DFT results

When the Mg-Mg pair (Mg on Cu's site) in Cu [Fm-3m, #225] (108-site supercell, 3.54 Å apart, on lattice sites 3.57 Å apart, sharing 4 host neighbours) is calculated with r2SCAN, the V_rel(pair) − ΣV_rel(isolated defects) is 0.9 Å3, the maximum displacement d_max of the host atoms is 0.09 Å, the Bader charge on Mg is 1.53 e, the shortest Mg-Cu interatomic distance is 2.58 Å and the offset Δr(Mg) from the lattice site is 0.02 Å.